At the DFT (PBEsol) level, a neutral Cd monovacancy ($\mathrm{V_{Cd}}$) in trigonal LaAgCdP$_{2}$ [P3m1] (45-atom host supercell, chemical potentials taken from the elemental phases) shows an energy of formation of 2.01 eV.

According to optB88-vdW, the (11-20) surface plane of rhombohedral YHfN$_{2}$ [R-3m] (9.8 Å thick layer) has a work function of 2.98 eV.

At the OFR2 level, tetragonal LaRu$_{2}$SiAs [I4mm] shows an electronic DOS in a window of about ±0.2 eV centered on the Fermi energy of 0.445 states/eV per atom.

At the GAM level, tetragonal Cs$_{4}$CaF$_{5}$ [I4/m] shows an electronic DOS in a window of about ±0.2 eV centered on the Fermi energy of 0.151 states/eV per atom.

According to DFT (r2SCAN), Pt substituting for Nb in B-Nb2O5 [C2/c] (1 in 8) has a computed gap between the highest occupied and lowest unoccupied levels of 0.658 eV.

According to DFT (r2SCAN), a substitutional Cr impurity at the W site ($\mathrm{Cr_{W}}$) in orthorhombic HfWSi [Pnma] (on 1 of 8 sublattice sites) has an electronic DOS in a window of about ±0.4 eV centered on the Fermi energy of 0.395 states/eV per atom.

According to hybrid DFT (HSE06), the (010) surface plane of monoclinic ordered Cd$_{0.5}$Zn$_{0.5}$S [Cm] (3.9 Å thick layer) has a computed lowest direct bandgap of 3.414 eV.

According to DFT (r2SCAN), a neutral Cl monovacancy ($\mathrm{V_{Cl}}$) in tetragonal Na$_{2}$H$_{4}$AlO$_{4}$Cl [P4/nmm] (48-site supercell) has a mean radial shift ⟨Δr⟩ of the defect's first neighbours (negative if inward) of -0.015 angstrom and a displacement d$_{max}$ of the most displaced host atom of 0.077 angstrom.

According to HISS, AlBAs2 [P-4m2] has a computed max. energy gap near E$_{F}$ of 1.526 eV and a computed gap between the highest occupied and lowest unoccupied levels of 1.526 eV.

At the DFT (r2SCAN) level, a 2D sheet of orthorhombic WReSe$_{4}$ [Pmmn] (1L nanosheet) (remark: doubtful: it includes the strain energy of another functional's geometry) shows a formation energy of -0.36 eV per atom.

At the SevenNet-0 (machine-learned potential) level, orthorhombic NiAgIn$_{2}$ [Imm2] shows a volume per atom of 19.3 Å3/atom.

According to DFT (PBEsol), a neutral Ag monovacancy ($\mathrm{V_{Ag}}$) in tetragonal AgCu$_{2}$ [I4/mmm] (27-site supercell) has an electronic DOS in a window of about ±0.4 eV centered on the Fermi energy of 0.273 states/eV per atom.

At the DFT-LDA level, hexagonal BaAg$_{2}$ [P6/mmm] shows an electronic DOS in a window of about ±0.2 eV centered on the Fermi energy of 0.407 states/eV per atom and a Fermi-surface average of v$_{F}$ of 5.834 10⁵ m/s.

According to SevenNet-0 (machine-learned potential), the (010) surface plane of monoclinic ordered MgHf$_{0.5}$Zr$_{1.5}$N$_{3}$ [C2/m] (4.8 Å thick layer) has a γ$_{surf}$ of 1.89 J m⁻².

According to optB88-vdW, the (001) surface plane of monoclinic CsAuSe$_{2}$S [C2/c] (10.6 Å thick layer) has a computed E$_{g}$ of 1.64 eV.

According to DFT (PBEsol), rhombohedral LiMnCl$_{3}$ [R-3] has a volume per atom of 19.8 Å3/atom.

At the DFT-LDA level, a (11-20)-oriented film of KTl (thickness of about 11 Å, with substitution of the outermost Tl by Hg) (remark: doubtful: the cells may differ in a second way, such as a distortion that only some of them made, so their differences needn't come from the stated change) shows a work function of 2.04 eV.

At the hybrid DFT (HSE06) level, a substitutional Pb impurity at the Al site ($\mathrm{Pb_{Al}}$) (site 6 of 7) in monoclinic ordered In$_{0.125}$Al$_{0.875}$P$_{0.25}$As$_{0.75}$ [Pm] (on 1 of 14 sublattice sites) shows a computed max. energy gap near E$_{F}$ of 0.696 eV and a computed gap between the highest occupied and lowest unoccupied levels of 0.000 eV.

According to PBEsol+DMFT, a 2D sheet of trigonal RhNi$_{3}$Se$_{8}$ [P-3m1] (1L nanosheet) has a highest long-lived on-site d-electron moment in the paramagnetic (PM) phase of 0.036 μB, a max. d-shell μ$_{inst}$ of 1.207 μB and a mass enhancement m*/m of 1.033.

At the hybrid DFT (HSE06) level, trigonal TaTi$_{2}$C$_{3}$ [P-3m1] (remark: doubtful: it includes the strain energy of another functional's geometry) shows a formation energy of -0.97 eV per atom.

At the DFT (PBEsol) level, a (100) film of LaAu3Al3 (about 9 Å thick (on the ordered crystal's own axes), with Ga for the outermost Al) shows an electronic DOS in a window of about ±0.2 eV centered on the Fermi energy of 0.466 states/eV per atom.

At the DD-PBE0 level, trigonal K$_{3}$BiAs$_{6}$Se$_{12}$ [P-3] shows a computed max. energy gap near E$_{F}$ of 2.276 eV and a computed gap between the highest occupied and lowest unoccupied levels of 2.276 eV.

At the PET-MAD-S 1.6 (machine-learned potential) level, rhombohedral Sc$_{3}$In$_{2}$Ga$_{2}$N$_{7}$ [R3m] shows a modulus of rigidity (Hill average) of 103.4 GPa, an aggregate Young's modulus Y (VRH) of 267.1 GPa, a c$_{11}$ of 394.0 GPa, a c$_{12}$ of 149.0 GPa, a c$_{13}$ of 105.5 GPa and a c$_{33}$ of 415.4 GPa.

At the DFT (r2SCAN) level, a (110)-oriented film of CaSnO$_{3}$ (thickness ≈ 12 Å, indices referred to the ordered cell, Ba substituted for the outermost Ca) (remark: doubtful: the cells may differ in a second way, such as a distortion that only some of them made, so their differences needn't come from the stated change) shows an E$_{vac}$ − E$_{CBM}$ of 1.86 eV.

At the DFT (r2SCAN) level, the (010) surface plane of monoclinic BaV$_{2}$O$_{6}$ [P2$_{1}$/c] (5.3 Å thick layer) shows an ionisation energy of 6.65 eV.

According to DFT (r2SCAN), a substitutional In impurity at the Sb site ($\mathrm{In_{Sb}}$) in half-Heusler MnRhSb (on 1 of 8 sublattice sites) has an electronic DOS in a window of about ±0.4 eV centered on the Fermi energy of 0.598 states/eV per atom, a degree of spin polarisation around E$_{F}$ of -1.77 %, a net spin magnetic moment per cell of 30.35 μB and a maximum spin magnetic moment on a single atom of 4.160 μB.

According to PBEsol0, a neutral S monovacancy ($\mathrm{V_{S}}$) in trigonal Pd$_{2}$AgS$_{3}$ [P-3m1] (36-site supercell) has a computed max. energy gap near E$_{F}$ of 1.096 eV and a computed gap between the highest occupied and lowest unoccupied levels of 1.096 eV.

According to HLE17, monoclinic LiP [P2$_{1}$/c] has a computed max. energy gap near E$_{F}$ of 1.376 eV and a computed gap between the highest occupied and lowest unoccupied levels of 1.376 eV.

At the DFT (PBEsol) level, a substitutional Na impurity at the Ta site ($\mathrm{Na_{Ta}}$) in Ta$_{2}$GaC MAX phase (on 1 of 16 sublattice sites) shows an electronic DOS in a window of about ±0.4 eV centered on the Fermi energy of 0.327 states/eV per atom.

According to hybrid DFT (HSE06), a substitutional Na impurity at the Ca site ($\mathrm{Na_{Ca}}$) in monoclinic BaCaMg [C2/m] (on 1 of 12 sublattice sites) has an electronic DOS in a window of about ±0.4 eV centered on the Fermi energy of 0.965 states/eV per atom.

At the hybrid DFT (HSE06) level, the (001) surface plane of tetragonal AuInTe$_{2}$ [I-42m] (6.9 Å thick layer) shows a γ$_{surf}$ of 0.04 J m⁻².

At the vdW-DF-C09 level, the (110) surface plane of half-Heusler HfPtPb (11.3 Å thick layer) (remark: doubtful: it includes the strain energy of another functional's geometry) shows a γ$_{surf}$ of 1.85 J m⁻².